Simulation summary

With r2SCAN+rVV10//rev-vdW-DF2, we obtain for SiHCl3 adsorbed on Si-terminated NiSi2(111) precovered with 1.7 PF3 per nm² (1.15 nm² cell) (remark: the same calculation in rev-vdW-DF2 missed its lab check on clean surfaces) an adsorption energy E_ads (negative = bound) of -0.43 eV and a ΔΔE_ads vs. clean surface (positive = weaker binding) of -0.02 eV.